First-principles data

* GaInYN₃, (100)-oriented film, approximately 11 Å thick, indexed in the ordered unit cell, with P on the outermost N sites: DFT-PBEsol average nearest-neighbor distance 2.102 angstrom, height difference Δz between the highest and lowest atoms 10.59 angstrom, separation between a replacement atom and the closest atom in the rest of the thin film 2.312 angstrom
* SrMg2Zn2In2 in R-3m, (11-20) surface, 4.6 Å film: DFT (r2SCAN) average nearest-neighbor distance 2.821 angstrom, separation of the film's two opposite outermost atomic planes 2.787 angstrom, shortest interatomic distance 2.561 angstrom
* Pt₃Ti, (100)-oriented film, ~8 Å thick, outermost Pt replaced by Pd: DFT-PBEsol average nearest-neighbor distance 2.631 angstrom, height difference Δz between the highest and lowest atoms 5.815 angstrom, separation between a replacement atom and the closest atom in the rest of the thin film 2.670 angstrom
* Pt₄La₄Sr, (100)-oriented film, approximately 10 Å thick, indexed in the ordered unit cell, with Y on the outermost La sites: DFT-PBEsol average nearest-neighbor distance 2.803 angstrom, height difference Δz between the highest and lowest atoms 8.189 angstrom, separation between a replacement atom and the closest atom in the rest of the thin film 2.719 angstrom
* WZn₂O₄ (001) in C2/c, film 6.5 angstroms in thickness: DFT (r2SCAN) average nearest-neighbor distance 1.870 angstrom, separation of the film's two opposite outermost atomic planes 5.392 angstrom, shortest interatomic distance 1.749 angstrom
* AlIn₃As₄ (11-20) in P3m1, film 10.5 angstroms in thickness: hybrid DFT (HSE06) average nearest-neighbor distance 2.554 angstrom, separation of the film's two opposite outermost atomic planes 9.115 angstrom, shortest interatomic distance 2.408 angstrom
* GaNi₄Ta (100) in C2/m, film 4.2 angstroms in thickness: DFT (r2SCAN) average nearest-neighbor distance 2.404 angstrom, separation of the film's two opposite outermost atomic planes 2.458 angstrom, shortest interatomic distance 2.346 angstrom
* TiZrSi₄ (010) in P-1, film 10.0 angstroms in thickness: DFT (r2SCAN) average nearest-neighbor distance 2.473 angstrom, separation of the film's two opposite outermost atomic planes 9.146 angstrom, shortest interatomic distance 2.333 angstrom
* IrZrSi, (100)-oriented film, ~13 Å thick, outermost Si replaced by Sn: DFT-PBEsol average nearest-neighbor distance 2.533 angstrom, height difference Δz between the highest and lowest atoms 13.64 angstrom, separation between a replacement atom and the closest atom in the rest of the thin film 2.603 angstrom
* HgK₂Cs₂Sb₂ (11-20) in R-3m, film 6.1 angstroms in thickness: hybrid DFT (HSE06) average nearest-neighbor distance 3.224 angstrom, separation of the film's two opposite outermost atomic planes 3.664 angstrom, shortest interatomic distance 2.685 angstrom
* AuIrSr₄ (101) in P4/mmm, film 12.7 angstroms in thickness: DFT (r2SCAN) average nearest-neighbor distance 3.102 angstrom, separation of the film's two opposite outermost atomic planes 11.17 angstrom, shortest interatomic distance 2.973 angstrom
* NbMnAs in P-62m, (10-10) surface, 16.7 Å film: DFT-PBEsol (remark: not the ground state; doubtful) average nearest-neighbor distance 2.474 angstrom, separation of the film's two opposite outermost atomic planes 15.22 angstrom, shortest interatomic distance 2.354 angstrom
* Co₂BaB₂ (101) in I4/mmm, film 13.7 angstroms in thickness: DFT (r2SCAN) average nearest-neighbor distance 2.169 angstrom, separation of the film's two opposite outermost atomic planes 12.26 angstrom, shortest interatomic distance 1.877 angstrom
* Nb₃As₂P (010) in Imm2, film 5.1 angstroms in thickness: DFT (r2SCAN) average nearest-neighbor distance 2.522 angstrom, separation of the film's two opposite outermost atomic planes 3.694 angstrom, shortest interatomic distance 2.453 angstrom
* PtBaGe (001) in P2₁3, film 10.1 angstroms in thickness: DFT (r2SCAN) average nearest-neighbor distance 2.642 angstrom, separation of the film's two opposite outermost atomic planes 8.719 angstrom, shortest interatomic distance 2.386 angstrom
* Hf₅Te₄ (110) in I4/m, film 15.0 angstroms in thickness: DFT (r2SCAN) average nearest-neighbor distance 2.890 angstrom, separation of the film's two opposite outermost atomic planes 12.71 angstrom, shortest interatomic distance 2.864 angstrom
* Cd3Hg2SeTe4 in R3m, (11-20) surface, 6.8 Å film: hybrid DFT (HSE06) average nearest-neighbor distance 2.738 angstrom, separation of the film's two opposite outermost atomic planes 5.050 angstrom, shortest interatomic distance 2.598 angstrom
* In₂AuSc₃ (110) in P4/mmm, film 9.4 angstroms in thickness: DFT (r2SCAN) average nearest-neighbor distance 2.938 angstrom, separation of the film's two opposite outermost atomic planes 7.247 angstrom, shortest interatomic distance 2.760 angstrom
* Pt₃Rb₂S₄ (110) in Fmmm, film 11.0 angstroms in thickness: DFT (r2SCAN) average nearest-neighbor distance 2.540 angstrom, separation of the film's two opposite outermost atomic planes 9.037 angstrom, shortest interatomic distance 2.268 angstrom
* MgGeSb2 in P3m1, (11-20) surface, 8.9 Å film: DFT (r2SCAN) average nearest-neighbor distance 2.634 angstrom, separation of the film's two opposite outermost atomic planes 8.044 angstrom, shortest interatomic distance 2.514 angstrom
* Zn₂Hg₂CdTe₅ (100) in C2, film 15.0 angstroms in thickness: hybrid DFT (HSE06) average nearest-neighbor distance 2.651 angstrom, separation of the film's two opposite outermost atomic planes 15.09 angstrom, shortest interatomic distance 2.459 angstrom
* Ag₂Y₃Si₄ (010) in C2/m, film 8.4 angstroms in thickness: DFT (r2SCAN) average nearest-neighbor distance 2.569 angstrom, separation of the film's two opposite outermost atomic planes 6.523 angstrom, shortest interatomic distance 2.320 angstrom
* AuSrBa₄ (010) in P2₁/m, film 4.2 angstroms in thickness: DFT (r2SCAN) average nearest-neighbor distance 3.382 angstrom, separation of the film's two opposite outermost atomic planes 4.184 angstrom, shortest interatomic distance 3.132 angstrom
* CoVSi (001) in Pnma, film 10.1 angstroms in thickness: DFT (r2SCAN) average nearest-neighbor distance 2.314 angstrom, separation of the film's two opposite outermost atomic planes 8.720 angstrom, shortest interatomic distance 2.220 angstrom